Calculated properties

Compound, Space group, Case, Method, Remark, Isotropic ¹⁴N hyperfine coupling a [MHz], Axial ¹⁴N hyperfine coupling b (A∥ = a + 2b) [MHz]
wurtzite AlN, P6_3mc, "Ga on the Al site complexed with Ca on the Al site (Ga_{Al}–Ca_{Al}), charge 0, spin 1/2, about C1 symmetry, nucleus: N with 3 Al at 1.88 to 1.90 Å and 1 Ga at 1.91 Å, 2.85 Å from the atom with the most spin", r2SCAN on HSE06 geometries, in a test radical the isotropic part was over 25% off the all-electron value, 4.70, 3.93